Crystal & Symmetry & Method & Remark & Electronic thermal conductivity by Wiedemann Franz at 300 K [W/(m K)] & Bulk over shear modulus & Longitudinal sound speed [km/s] & Transverse sound speed [km/s] & Mean sound speed [km/s] & Debye temperature [K] & Minimum lattice thermal conductivity [W/(m K)] \\
\hline
hexagonal GaAuTi4C2 & P-6m2, no. 187 & r2SCAN & metallic, and in good metals electrons carry most of the heat & 15 & 1.76 & 6.20 & 3.52 & 3.92 & 487 & 1.3 \\
tetragonal AuPd2Sc & P4/mmm, no. 123 & r2SCAN & metallic, and in good metals electrons carry most of the heat & 50 & 2.46 & 4.59 & 2.36 & 2.64 & 311 & 0.81 \\
orthorhombic GaNiTm & Pnma, no. 62 & r2SCAN & metallic, and in good metals electrons carry most of the heat & 18 & 3.25 & 3.95 & 1.84 & 2.07 & 240 & 0.64 \\
rhombohedral Sn2Pd3Sc2 & R3m, no. 160 & r2SCAN & metallic, and in good metals electrons carry most of the heat & 11 & 3.21 & 4.56 & 2.14 & 2.41 & 268 & 0.69 \\
orthorhombic Ti3B3N & Cmcm, no. 63 & r2SCAN & metallic, and in good metals electrons carry most of the heat & 20 & 1.29 & 10.3 & 6.35 & 7.01 & 988 & 2.9 \\
tetragonal Ru2ScP2 & I4/mmm, no. 139 & r2SCAN & metallic, and in good metals electrons carry most of the heat & 35 & 1.95 & 6.92 & 3.82 & 4.25 & 517 & 1.4 \\
cubic SnPdMg & F-43m, no. 216 & r2SCAN & metallic, and in good metals electrons carry most of the heat & 110 & 2.83 & 4.39 & 2.15 & 2.42 & 262 & 0.64 \\
LiRh2Si2 & P4/mbm & r2SCAN & metallic, and in good metals electrons carry most of the heat & 29 & 2.36 & 6.49 & 3.38 & 3.78 & 474 & 1.3 \\
MgIr2In & Fm-3m & r2SCAN & metallic, and in good metals electrons carry most of the heat & 230 & 2.02 & 4.71 & 2.57 & 2.87 & 341 & 0.87 \\
tetragonal Zn2WTi3 & P4/mmm, no. 123 & r2SCAN & metallic, and in good metals electrons carry most of the heat & 20 & 2.32 & 5.10 & 2.67 & 2.98 & 355 & 0.93 \\
tetragonal Ga5CoTi & P4/mmm, no. 123 & r2SCAN & metallic, and in good metals electrons carry most of the heat & 38 & 2.04 & 5.29 & 2.88 & 3.21 & 388 & 1.0 \\
tetragonal Ni2MgB2 & I4/mmm, no. 139 & r2SCAN & metallic, and in good metals electrons carry most of the heat & 48 & 2.07 & 7.59 & 4.12 & 4.59 & 639 & 1.9 \\